DFT results

compound & symmetry & method & formation energy [eV per atom] \\
\hline
MgRuIr2Ga4 & No. 166 & r²SCAN & -0.40 \\